Calculated properties

the gas-phase dissociation GaH(NH3)⁺ → Ga(NH3) + H⁺ was studied in ωB97M-V//ωB97X-D3(BJ) (remark: not checked against measurements), where its 0 K dissociation energy equals 9.28 eV.